DFT results

Task: estimate the transition-state theory on HSE06//r2SCAN+rVV10 with r2SCAN+rVV10's prefactor result for an individual rhodium adatom on the surface of monolayer 1T-ZrS2 (remark: the same calculation in r2SCAN+rVV10 missed its lab check on barriers).
Answer: rate per path of hopping in the easiest direction (25 °C) 0.0019 s⁻¹, rate per path of hopping in the easiest direction (100 °C) 2.3 s⁻¹, rate per path of hopping in the easiest direction (250 °C) 7600 s⁻¹ and rate per path of hopping in the easiest direction (400 °C) 670000 s⁻¹

Q: What does HSE06 on r2SCAN geometries give for a Zn atom (bonded to 4 O; 3.39 Å from the defect) at an O vacancy (charge +2; the missing O was bonded to 2 In and 1 Zn; nearest metals In at 2.4 Å, In at 2.4 Å, Zn at 2.7 Å, Zn at 3.0 Å and Zn at 3.4 Å) in amorphous In-Zn oxide (In:Zn = 1:3) (remark: such values missed their lab check; a learned potential made the glass)?
A: The quadrupole coupling C_Q of ⁶⁷Zn is 22.4 MHz.

Q: What does PBEsol on HSE06 geometries give for Au on Si's site in 3C-SiC (F-43m) (3C polytype, charge 0, spin 3/2, about Td symmetry, nucleus: Si with 4 C at 1.89 Å, 5.34 Å from the atom with the most spin, mean of 12 alike) (remark: the isotropic part lacks core polarization)?
A: The isotropic ²⁹Si hyperfine coupling a is 0.41 MHz and the axial ²⁹Si hyperfine coupling b (A∥ = a + 2b) is -0.04 MHz.

Q: What does r2SCAN+rVV10 give for a bilayer of MoSiGeN4 (N-Si-N-Mo-N-Ge-N from the bottom) on WSi2N4 with its upper layer shifted 7/12 of the cell's long diagonal from AbBcBbA AcCbCcA stacking (sites lettered from the bottom, anions in capitals, strained to a common lattice, AbBcBbA BaAcAaB is at 1/3) (remark: not checked against measurements)?
A: The energy relative to AbBcBbA BaAcAaB stacking is 44.82 meV per unit cell, the interlayer spacing between the facing atomic planes is 3.134 Å and the electrostatic potential step (vacuum above minus below) is -577.4 mV.

Q: What does HSE06 give for H interstitial close to the Ge(001)/HfO2 interface (2.3 Å deep on the Ge side of interface 2, lower Ge(001)/HfO2, 2 Ge bonds at q = +1, 1 Ge bonds at q = -1) (remark: one site in one model; a metastable level; this method missed its lab check)?
A: The vertical level above valence band of Ge (charge +1 to 0) is 0.59 eV, the relaxation energy after the vertical transition (charge +1 to 0) is 0.17 eV, the vertical level above valence band of Ge (charge 0 to +1) is 0.25 eV, the relaxation energy after the vertical transition (charge 0 to +1) is 0.18 eV and the mass-weighted displacement ΔQ between the charge states (+1/0) is 3.4 amu^½ Å.

Task: estimate the r2SCAN molecular dynamics result for the recoil ejection of Cl from the surface of AlN(0001), with NH2 on three in four of the top Al atoms and NH3 on the rest, then modified (NH2 replaced by Cl: 1.0 per nm²) (T = 0 K, cell area A = 1.00 nm², E_recoil = 6.736 eV, outward and ⊥ surface, Cl bound to 1 surface Al, height −0.22 Å relative to the topmost atom, single trajectory).
Answer: gain in potential energy (at 68.78 fs) 2.97 eV

Q: What does rev-vdW-DF2 give for the reaction Cu(C2H5)* + H* → Cu* + C2H6* on Al/Cu-terminated θ-CuAl2(101) (remark: this method puts whole depositions too far uphill)?
A: The reaction energy (each species adsorbed separately) is -0.45 eV.

Task: estimate the DD-r2SCAN result for the V_Si–V_O pair in sinoite (Si2N2O) (most favourable atomic arrangement for each defect charge) (remark: not checked against measurements).
Answer: lowest principal value of the elastic dipole (positive if it expands the crystal) (charge -2, Fermi level at the valence band top) 4.4 eV, middle principal value of the elastic dipole (positive if it expands the crystal) (charge -2, Fermi level at the valence band top) 11.4 eV and highest principal value of the elastic dipole (positive if it expands the crystal) (charge -2, Fermi level at the valence band top) 12.8 eV

Q: What does r2SCAN+rVV10 give for the reaction O-GaMe2* + H2O2 → O-GaMe(OMe)* + H2O (oxidant's insertion; following O-H* + GaMe3 → O-GaMe2* + CH4; the grafted Ga is bonded to one O and one OH of the surface) on OH-terminated β-Ga2O3(010) with 5.8 terminal OH/nm² plus 5.8 bridging OH/nm² (1.37 nm² supercell) (remark: not checked against measurements)?
A: The activation barrier (from the adsorbed state) is 0.92 eV, the transition-state energy (relative to the separated reactants) is -0.15 eV and the reverse barrier (from the adsorbed products) is 4.82 eV.

Task: estimate the r2SCAN+rVV10//rev-vdW-DF2 result for the reaction SiCH3* → CH3* + Si* on Si-terminated IrSi(011) (axes b < a < c) precovered with 12.7 Si per nm² (1.57 nm² cell) (remark: not checked against measurements; the surface itself rearranges).
Answer: reaction energy (each species adsorbed separately) -0.21 eV

Task: estimate the rev-vdW-DF2 result for atomic I adsorbed on Ir(111) precovered with 7.8 Cl per nm² (1.03 nm² cell) (remark: the layer rearranges into a higher form than its reference, and a lower one may exist; the search may have missed a lower arrangement of the layer).
Answer: shortest bond from adsorbate I to surface Ir 2.69 Å

Q: What does HSE06 (relaxed in HSE06) give for interstitial H in amorphous In2O3 (in cells of 150 atoms) (remark: a learned potential made the glass; probably too shallow; leaves out levels buried in the valence band)?
A: The standard deviation over sites of the filled Kohn-Sham level of H (charge -1) is 0.18 eV.

Task: estimate the RPBE-D3(0) on r2SCAN+rVV10 geometries result for one H2S molecule on free-standing monolayer h-BN with a triangular 16-atom hole (ten B and six N) whose 12 rim atoms are replaced by O (the relaxed defect's two sides differ, and one is called the upper) (remark: r2SCAN+rVV10 missed its lab check on the few such cases measured).
Answer: adsorption energy (in its physisorption well on the upper side, negative if bound) -0.259 eV

Task: estimate the HSE06 on r2SCAN geometries result for an O atom (bonded to 3 Ga and 1 Zn; 2.94 Å from the defect) at interstitial H (charge +1; as a hydroxyl; nearest metals Zn at 2.4 Å, Ga at 2.4 Å, Ga at 2.5 Å, Zn at 2.6 Å and Ga at 2.7 Å) in amorphous Ga-Zn oxide (Ga:Zn = 2:1) (remark: such values missed their lab check; a learned potential made the glass).
Answer: quadrupole coupling C_Q of ¹⁷O 4.12 MHz

Q: What does r²SCAN give for Mn substituted for Ti at the (101) twin boundary in TiSi2 (C54 structure) (2.49 solute atoms per square nanometre, a-axis shortest, c-axis longest) (remark: the functionals differ on the solute's moment)?
A: The magnetic moment of the Mn solute is 1.97 μB.

Task: estimate the r²SCAN result for an O atom (bonded to 3 In and 1 Zn; 3.52 Å from the defect) at an O vacancy (charge +2; the missing O was bonded to 4 In; nearest metals In at 2.3 Å, In at 2.4 Å, In at 2.5 Å, In at 2.8 Å and Zn at 3.4 Å) in indium zinc oxide (amorphous, 2 In per 1 Zn) (remark: such values missed their lab check; a learned potential made the glass; the sign means little, as η is near 1).
Answer: quadrupole coupling C_Q of ¹⁷O -1.78 MHz and field-gradient asymmetry η 0.99